DFT results

r²SCAN run on LiLa₂OsO₆ (#14) finished: shear elastic modulus = 57.3 GPa, Young's modulus E = 146 GPa, Poisson coefficient = 0.27, density ρ = 7.63 g/cm³, bulk modulus −V(∂P/∂V) = 102 GPa, universal anisotropy index A^U = 0.48
r2SCAN+rVV10 run on NaLiHfBr6 (P-31c) finished: EFG Vzz (Na) = -0.082 ×10²¹ V/m², EFG asymmetry (Na) = 0.00, modulus of the sodium nuclear quadrupole coupling e²Qq/h = 0.206 MHz, highest nuclear quadrupole resonance frequency of sodium = 0.103 MHz, EFG Vzz (Li) = 0.00 ×10²¹ V/m², EFG Vzz (Hf) = -0.42 ×10²¹ V/m²
r²SCAN run on Sc2Rh5SiB2 (P4/mbm) finished: Im ε_inter at ħω = 0.5 eV = 47, Im ε_inter at ħω = 0.75 eV = 35, Im ε_inter at ħω = 1 eV = 26, Im ε_inter at ħω = 1.25 eV = 20, Im ε_inter at ħω = 1.5 eV = 20, Im ε_inter at ħω = 2 eV = 17
r²SCAN run on ScRuGa₅ (#123) finished: EFG Vzz (Sc) = -1.53 ×10²¹ V/m², EFG asymmetry (Sc) = 0.00, modulus of the scandium nuclear quadrupole coupling e²Qq/h = 8.15 MHz, highest nuclear quadrupole resonance frequency of scandium = 1.75 MHz, EFG Vzz (Ru) = 0.96 ×10²¹ V/m², EFG asymmetry (Ru) = 0.00
r2SCAN+U run on NaUO3 (R3c) finished: energy above the hull (EAH) = 5 meV atom⁻¹, density ρ = 7.15 g/cm³; vs experimental value: NaUO3 (orthorhombic CaTiO3 type, Pnma): density 7.2 g/cm³ (X-ray density, X-ray powder diffraction)
r²SCAN run on La₅MgAl₄ (#123) finished: unscreened intraband plasma energy = 2.43 eV, unscreened plasma energy (minimum over polarisation directions) = 1.85 eV, lowest plasmon energy = 11.73 eV, localized surface plasmon resonance quality factor −ε1/ε2 at 633 nm = 0.17, total solar absorptance of an opaque surface = 38 %, VLT (10 nm film) = 19 %
r²SCAN run on ordered Ta₁.₅Nb₀.₅Os (#65) finished: unscreened intraband plasma energy = 4.26 eV, unscreened plasma energy (minimum over polarisation directions) = 3.90 eV, lowest plasmon energy = 15.80 eV, total solar absorptance of an opaque surface = 40 %, VLT (10 nm film) = 13 %, spectral width of the hyperbolic regime = 0.00 eV
r2SCAN+rVV10 run on Rb₃SF (#127) finished: first-neighbor distance r(Rb–F) = 2.67 Å, first-neighbor distance r(Rb–S) = 3.34 Å
r2SCAN+U run on CrIrO₄ (#13) finished: μ0M = 0.20 T, electron spin polarisation at εF = 84 %
r2SCAN shifted to the HSE06 gap run on FrTlF2 (C2/m) finished: photon energy at which the direct absorption coefficient reaches 1 μm⁻¹ = 4.80 eV, calculated absorption onset relative to the band gap = 0.13 eV, photon energy at which the direct absorption coefficient reaches 10 μm⁻¹ = 5.17 eV, direct optical absorption coefficient α at λ = 589 nm = 0.00 per μm, ideal solar conversion efficiency of a 0.5 micron thick PV cell without phonon-assisted absorption = 0.0 %
r²SCAN run on BaInGa₂Ge (#44) finished: Ge 4p partial density of states at the Fermi level per eV per Ge atom = 0.13
r2SCAN+rVV10 run on Sr₅Sn₂Bi₆ (#55), 119Sn Mössbauer parameters finished: Sn IS vs. CaSnO₃ or SnO₂ = 2.09 mm/s, ΔEQ(Sn) = 0.18 mm/s, EFG Vzz (Sn) = -2.16 ×10²¹ V/m², EFG asymmetry (Sn) = 0.10
r2SCAN+rVV10 run on C15H9BrCl2O (P-1) finished: modulus of the bromine nuclear quadrupole coupling e²Qq/h = 554 MHz, highest nuclear quadrupole resonance frequency of bromine = 278 MHz
r2SCAN+U run on MnHfTaO₆ (#102) finished: Mn 3d PDOS per atom integrated over occupied states = 4.9, normalized first moment of the occupied Mn 3d projected density of states about the VBM = -3.81 eV, Hf 5d PDOS per atom integrated over occupied states = 1.6, normalized first moment of the occupied Hf 5d projected density of states about the VBM = -4.36 eV, Ta 5d PDOS per atom integrated over occupied states = 2.3, normalized first moment of the occupied Ta 5d projected density of states about the VBM = -4.76 eV
r²SCAN run on Nb₃Co₄Ga₂ (#164) finished: free-carrier plasma frequency = 2.10 eV, Fermi-surface rms average of vF = 2.35 ×10⁵ m/s, λ × ρ0 = 28.3 ×10⁻¹⁶ Ω m², smallest principal plasma frequency = 2.03 eV, ωp,max = 2.23 eV, ρλ product along the best axis = 26.3 ×10⁻¹⁶ Ω m²
r²SCAN run on Ti₃SnB (#194) finished: CIELAB lightness = 71, redness (a*) = 5, CIE 1976 b* coordinate = -9, C*ab = 10